DFT results

r²SCAN with semicore states gives an O atom (bonded to 1 Ga and 3 Zn at 1.89 to 2.06 Å) in a-InGaZnO<sub>4</sub> cooled at a rate of 3 × 10¹² K/s (undefected host, quenched structure no. 1) (remark: such values missed their lab check; a learned potential made the glass; the sign means little, as η is near 1) a ¹⁷O C_Q of 2.24 MHz.